| compound | space group | system | theory | result |
|---|---|---|---|---|
| Sn3Ge | #15 | -3.6% biaxial strain in the (001) plane, other dimensions held | MACE-MPA-0 (machine-learned potential) | E(ε) − E(0) 25.76 meV/atom; average of the two in-plane principal stresses (tension taken as positive) -4.848 GPa |
| SnGe2O6 | #21 | at 8 GPa | r2SCAN | density 5.395 g/cc; mean nearest-neighbor separation 1.756 Å; shortest Sn–X distance (X in the first shell) 1.963 Å; longest Sn bond length in the first coordination shell 1.963 Å; relative change in volume ΔV/V0 -32.92 % |